Calculated properties

Li3YS3 (space group R-3), gap: G0W0, wavelength: 193, thickness: 500 / G₀W₀@r²SCAN / computed band gap by G0W0 to which the spectrum is moved: 4.85 eV
rock-salt CaO (space group Fm-3m), gap: G0W0, wavelength: 589, thickness: 500 / G₀W₀@r²SCAN / computed band gap by G0W0 to which the spectrum is moved: 6.45 eV; vs measured: band gap = 6.9 eV (direct, optical)
MgCd2ZnSe4 (space group No. 82) / G₀W₀@r²SCAN / computed band gap by G0W0 to which the spectrum is moved: 2.58 eV / computed band gap by G0W0: 2.58 eV
As2Te2Se (space group No. 166) / G₀W₀@r²SCAN / computed band gap by G0W0 to which the spectrum is moved: 0.71 eV / computed band gap by G0W0: 0.71 eV; vs measured: As2Te2Se (amorphous): optical gap = 0.83 eV (298 K, glass; edge at 15% transmission, 0.178 cm thick (absorption about 8 cm-1), optical transmission)
AuInSe2 (space group I-42m), gap: G0W0, wavelength: 248, thickness: 500 / G₀W₀@r²SCAN / computed band gap by G0W0 to which the spectrum is moved: 2.59 eV
MgGa2SiN4 (space group No. 31) / G₀W₀@r²SCAN / computed band gap by G0W0 to which the spectrum is moved: 4.94 eV / computed band gap by G0W0: 4.94 eV